DFT results

* FeNiSe2 (#58): vdW-DF2 magnetic moment 0.49 Bohr magnetons per atom
* TiWAl10 (#149), +0.5% biaxial strain in the (0001) plane: HSE06 (remark: doubtful) magnetic moment 0.11 Bohr magnetons per atom
* Rb2MnFeC6N6 (Fm-3m), +1% uniaxial strain along [111]: r2SCAN-L magnetic moment 0.06 Bohr magnetons per atom
* IrNi5 (#189), -1.5% biaxial strain in the (0001) plane: r2SCAN magnetic moment 0.76 Bohr magnetons per atom
* Sc2Ru3Co (#166), +1% uniaxial strain along [0001]: HSE06 magnetic moment 0.12 Bohr magnetons per atom
* FeRh2Ag (#123): PBEsol (remark: not the ground state) magnetic moment 0.47 Bohr magnetons per atom
* ScMn2B6 (#71), on the lattice of YMn2B6: PBEsol magnetic moment 0.12 Bohr magnetons per atom
* Mn2Ag2AsS6 (#12), C2/m order with 67% unlike pairs: HSE06 (remark: not the ground state) magnetic moment 0.64 Bohr magnetons per atom
* PbTi2HfO6 (#225), at 8 GPa: PBEsol (remark: doubtful) magnetic moment 0.10 Bohr magnetons per atom
* CrFe5Al4 (#123), +2.25% uniaxial strain along [001]: PBEsol (remark: doubtful) magnetic moment 0.15 Bohr magnetons per atom
* Fe5In (#65): r2SCAN magnetic moment 2.25 Bohr magnetons per atom
* Mn2Pd3Ni (#12), -1.6% uniaxial strain along [010]: r2SCAN magnetic moment 1.63 Bohr magnetons per atom